Calculated properties

1. pristine Mo(110), surface Mo atom (bonded to 10 Mo, and to 2 Si of the adsorbate; level with the adsorbate-free surface's top heavy atom) beside reacted Si2Cl6 (split into 2 × ClSi (on Mo) and 4 × Cl (on Mo)), θ = 0.89 nm⁻²: r2SCAN ΔSCF on r2SCAN+rVV10 geometries (remark: its lab check passed, but had no case like this; other products may be lower) core-level Mo 3d5/2 binding energy (from the Fermi level, calibrated to one measured line) 227.61 eV, core-level Mo 3d5/2 binding-energy shift (relative to the substrate's own line) -0.28 eV, initial-state part of the Mo 3d5/2 shift (relative to the substrate's own line) -0.33 eV, final-state (screening) part of the Mo 3d5/2 shift (relative to the substrate's own line) 0.05 eV